First-principles data

Crystal; Symmetry; Method; Remark; Result
MnCa5S6; C2/m; r2SCAN; -; mean atomic spin moment of manganese including its induced spin density 5 μB
GaSc; Cmmm; r2SCAN; -; mean atomic spin moment of scandium including its induced spin density 0.29 μB
Cr2CoSe4; C2/m; r2SCAN; -; "mean atomic spin moment of cobalt including its induced spin density 2.69 μB; mean atomic spin moment of chromium including its induced spin density 2.87 μB"
SrIrF6; C2/m; r2SCAN; -; mean atomic spin moment of iridium including its induced spin density 1 μB
MoCrO3; R-3; r2SCAN; -; "mean atomic spin moment of chromium including its induced spin density 2.88 μB; mean atomic spin moment of molybdenum including its induced spin density 2.14 μB"
GaNiNaF6; P4_2nm; r2SCAN+U; -; mean atomic spin moment of nickel including its induced spin density 2 μB
HgGdRbTe3; Cmcm; r2SCAN+rVV10; -; mean atomic spin moment of gadolinium including its induced spin density 7 μB
OsK2Cl4F2; I4/mmm; r2SCAN+rVV10; -; mean atomic spin moment of osmium including its induced spin density 2 μB
Ni3Nb2Si; R-3m; r2SCAN; -; "mean atomic spin moment of niobium including its induced spin density 0.68 μB; mean atomic spin moment of nickel including its induced spin density 0.48 μB"
AlFeTb3S7; P6_3; r2SCAN; -; mean atomic spin moment of iron including its induced spin density 3.88 μB
ReLiNaCl6; P-31c; r2SCAN; -; mean atomic spin moment of rhenium including its induced spin density 3 μB
MnCuKCl5; C2/c; r2SCAN+U+rVV10; -; mean atomic spin moment of manganese including its induced spin density 4 μB
MoNaK2F6; Fm-3m; r2SCAN+U; -; mean atomic spin moment of molybdenum including its induced spin density 3 μB
PaInMnO6; P312; r2SCAN+U; -; mean atomic spin moment of manganese including its induced spin density 3 μB
NiZnHgF6; P-31c; r2SCAN+U; -; mean atomic spin moment of nickel including its induced spin density 2 μB
Cu2BiBr6; P-1; r2SCAN+U+rVV10; -; mean atomic spin moment of copper including its induced spin density 0.50 μB
Rb2MnSe2S; P-1; r2SCAN; With all its spins parallel, the crystal lies 31 meV per spin above this order in r2SCAN+rVV10, which is far less than in the model. So its spins don't follow the model, and none of these values can be relied on; mean atomic spin moment of manganese including its induced spin density 2.63 μB
YGdO2S; P3m1; r2SCAN; -; mean atomic spin moment of gadolinium including its induced spin density 7 μB
CrTa2O5N; Pc; r2SCAN+U; -; mean atomic spin moment of chromium including its induced spin density 3 μB
VMg3O4; P2/c; r2SCAN; -; mean atomic spin moment of vanadium including its induced spin density 2.84 μB
FeNiMg14O16; P4/mmm; r2SCAN; -; "mean atomic spin moment of nickel including its induced spin density 1.93 μB; mean atomic spin moment of iron including its induced spin density 3.93 μB"
Re6Eu2S11; R-3c; r2SCAN+U; -; mean atomic spin moment of europium including its induced spin density 6.98 μB
IrLaBaO6; P312; r2SCAN; -; mean atomic spin moment of iridium including its induced spin density 1.98 μB
BaSrBiMgO6; F-43m; r2SCAN; -; mean atomic spin moment of oxygen including its induced spin density 0.17 μB
Au2PtPd9; P4/mmm; r2SCAN; -; mean atomic spin moment of platinum including its induced spin density 0.47 μB
CrZn2F6; P2_1/c; r2SCAN+U; -; mean atomic spin moment of chromium including its induced spin density 4 μB
MgMn2P2O8; Amm2; r2SCAN+U; -; mean atomic spin moment of manganese including its induced spin density 5 μB
SnNiCdO4; Imma; r2SCAN+U; -; mean atomic spin moment of nickel including its induced spin density 2 μB
FeK3F6; Fm-3m; r2SCAN+U; -; mean atomic spin moment of iron including its induced spin density 5 μB
OsScSr2O6 double perovskite; -; r2SCAN; -; mean atomic spin moment of osmium including its induced spin density 2.83 μB
Ti2Gd2O7; C2/m; r2SCAN; -; mean atomic spin moment of gadolinium including its induced spin density 7 μB
La4Co3RuO12; P-1; r2SCAN+U; Some of its fitted couplings may be false, so none of these values can be relied on; mean atomic spin moment of ruthenium including its induced spin density 3 μB